First-principles data

[LAK] MoSSe [P-6m2], P-6m2 order with 5% unlike pairs (remark: doubtful: it includes the strain energy of another functional's geometry): energy relative to the P-6m2 ordering with 30% unlike pairs = -0.962 meV per atom
[MACE-MPA-0 (machine-learned potential)] TiZrHf2N4 [Pmm2, No. 25]: cell volume per atom = 11.4 Å³ per atom
[revPBE] TlO4Cl [F-43m, No. 216], biaxial ε_∥ = +1.5%, (110) plane (remark: doubtful): hole effective mass m_h* harmonically averaged over directions = 3.550 m_e
[PET-MAD-S 1.6 (machine-learned potential)] Al4N3P [Pm], +1% biaxial strain in the (001) plane: energy relative to the unstrained structure = 2.283 meV per atom, avg. in-plane stress (+ = tension) = 2.919 GPa